wurtzite HgTe was studied in r2SCAN+rVV10, where its formation energy from the elements equals -0.16 eV atom⁻¹. In experiments on HgTe (F-43m), the formation enthalpy is -7.6 kcal/mol (298 K).
Within r2SCAN, Co3CuGe4 [R3, No. 146] is found to have a formation energy from the elements of 0.09 eV atom⁻¹.
Fe7CoN2 [Fm-3m] was studied in r2SCAN, where its formation energy from the elements equals -0.05 eV atom⁻¹.
Li8CdSn4Te3S10 [C2] was studied in r2SCAN, where its formation energy from the elements equals -0.96 eV atom⁻¹.
TiTa2N5 [Cmcm, No. 63] was studied in r2SCAN, where its formation energy from the elements equals -1.11 eV atom⁻¹.
PbB2O4 [R3c] was studied in r2SCAN, where its formation energy from the elements equals -2.23 eV atom⁻¹. When PbB2O4 (phase not stated) is measured, the formation enthalpy is -1556 kJ/mol (298 K).
Within r2SCAN+U, La2MgSiO6 [R-3, No. 148] is found to have a formation energy from the elements of -3.53 eV atom⁻¹.
NaBa2BiSe [P63/mmc] was studied in r2SCAN, where its formation energy from the elements equals -1.46 eV atom⁻¹.
RbGdIn8Ga2Te12 [C2, No. 5] was studied in r2SCAN+rVV10, where its formation energy from the elements equals -0.53 eV atom⁻¹.
AgAuSe [C2/m, No. 12] was studied in r2SCAN, where its formation energy from the elements equals -0.12 eV atom⁻¹.
ZnTi2N3 [R3m] was studied in r2SCAN, where its formation energy from the elements equals -1.31 eV atom⁻¹.
CaOs2Ge2 [I4/mmm] was studied in PBEsol, where its formation energy from the elements equals -0.23 eV atom⁻¹.
Within r2SCAN, CsSiTe2 [I-42m, No. 121] is found to have a formation energy from the elements of -0.65 eV atom⁻¹.
wurtzite MgS [P63mc, No. 186] was studied in r2SCAN+rVV10, where its formation energy from the elements equals -1.65 eV atom⁻¹. In the lab, MgS (Fm-3m) shows a formation enthalpy of -1.8 eV/atom (298 K).
Within r2SCAN+rVV10, GaNbSi22O48 [P1, No. 1] is found to have a formation energy from the elements of -2.99 eV atom⁻¹.
Mn4Ni6CuGe6 [Im-3m, No. 229] was studied in r2SCAN, where its formation energy from the elements equals -0.22 eV atom⁻¹.